Computed values

When AlMe2Cl adsorbed on hydroxylated hexagonal La2O3(0001), with 10.0 OH per nm² (non-dissociative adsorption, θ = 0.83 nm⁻²) is calculated with RPBE-D3//r2SCAN+rVV10 (remark: not checked against measurements; one of several forms of this termination; counts from the monomer, though the vapour can be largely dimers; the surface is metastable, as it has a lower form), the adsorbate binding energy E_b (more negative = stronger binding) is -2.50 eV.

When TiCl4 adsorbed on bare amorphous Al2O3 (coverage 0.90 per nm², intact) is calculated with ωB97M-V//r2SCAN+rVV10 (remark: not checked against measurements; one small patch, and a learned potential made the glass; at best metastable, as a reacted form is lower in r2SCAN+rVV10), the adsorbate binding energy E_b (more negative = stronger binding) is -2.47 eV.

We ran ωB97M-V//r2SCAN+rVV10 on Sn(NMe2)4 adsorbed on Si(111), with one H on each top Si atom (coverage 0.87 per nm², intact) (remark: not checked against measurements) and found that its adsorbate binding energy E_b (more negative = stronger binding) is -0.61 eV.

When IrF6 on Ir(111) with 15.5 preadsorbed Zn atoms per nm² (slab area 1.03 × 10⁻¹⁴ cm² per cell) is calculated with RPBE//rev-vdW-DF2 (remark: the same calculation in rev-vdW-DF2 missed its lab check on clean surfaces), the adsorption energy ΔE_ads (exothermic negative) is -2.13 eV.